Calculations on Sr<sub>12</sub>MgZn<sub>5</sub> in Immm, no. 71 with DFT (r2SCAN) yield a magnetization M of 0.0 Bohr magnetons per atom.
With r2SCAN+rVV10, we obtain for strontium plutonium iodide (SrPuI₆) in C2/c a magnetization M of 0.0 Bohr magnetons per atom.
With DFT (r2SCAN), we obtain for Ba<sub>2</sub>Ti<sub>3</sub>Ir<sub>4</sub>O<sub>18</sub> in P2<sub>1</sub>/c, no. 14 a magnetization M of 0.0 Bohr magnetons per atom.
Calculations on La<sub>5</sub>Sc<sub>5</sub>Si<sub>6</sub> in Amm2, no. 38 with DFT (r2SCAN) yield a magnetization M of 0.3 Bohr magnetons per atom.
With DFT (r2SCAN), we obtain for Ba<sub>2</sub>PuO<sub>3</sub>N in Immm, no. 71 a magnetization M of 0.0 Bohr magnetons per atom.
Calculations on SrYMg<sub>2</sub>Ni<sub>8</sub> in R3m, no. 160 with DFT (r2SCAN) yield a magnetization M of 0.2 Bohr magnetons per atom.
With DFT (r2SCAN), we obtain for Zr2VPd in P4/mmm a magnetization M of 0.0 Bohr magnetons per atom.
Calculations on Rb4PuF10 in C2/m with r2SCAN+U yield a magnetization M of 0.0 Bohr magnetons per atom.
With DFT (r2SCAN), we obtain for VFe<sub>4</sub>Ga<sub>3</sub> in Fmmm, no. 69 a magnetization M of 0.0 Bohr magnetons per atom.
With DFT (r2SCAN), we obtain for Ta<sub>2</sub>MnRu<sub>3</sub> in P4/mmm, no. 123 a magnetization M of 0.0 Bohr magnetons per atom.
Calculations on CoRu<sub>3</sub>Ga<sub>4</sub> in P4/mmm, no. 123 with DFT (r2SCAN) yield a magnetization M of 0.0 Bohr magnetons per atom.
Calculations on MnCuZn<sub>4</sub> in P4/mmm, no. 123 with DFT (r2SCAN) yield a magnetization M of 0.6 Bohr magnetons per atom.